Calculated properties

| formula | space group | system | functional | lowest optical phonon at the zone centre (negative if imaginary) [cm⁻¹] |
|---|---|---|---|---|
| Zn2Cd3SSe4 | Imm2 | -0.75% biaxial strain in the (001) plane | DFT-HSE06 | 38.67 |